dissociation of adsorbed H2 into 2 H adatoms on Ru(10-15) at a Cp coverage of 2.4 nm⁻², supercell area of 1.69 nm²
functional: optB88-vdW//rev-vdW-DF2
remark: not checked against measurements; the search may have missed a lower arrangement of the layer
ΔrE for separately adsorbed species: -0.62 eV